Simulation summary

Q: What does r2SCAN+U shifted to the HSE06 gap give for CaVO3 (space group P-1)?
A: The refractive index at 589 nm approximately along c* is 2.50, the refractive index n at 9° from [010] (λ = 589 nm) is 2.79 and the n(589 nm) at 9° from the a axis is 2.91.

Task: estimate the DFT-r2SCAN result for hexagonal La(OH)3 (space group P63/m).
Answer: ab-plane hole mass 2.2 m0 and hole effective mass along c 0.72 m0

Task: estimate the r2SCAN+rVV10 result for AuSbSe (space group Pc).
Answer: hole mass 12° off the bc-plane normal 0.29 m0, m_h* (∥ b) 0.62 m0 and hole mass 12° off the c-axis 1.5 m0

Task: estimate the DFT-r2SCAN result for Ba3SrCa (space group Cmcm).
Answer: distance between the nearest barium and calcium atoms 4.15 Å, distance between the nearest barium and strontium atoms 4.25 Å and d_NN(Sr–Sr) 4.25 Å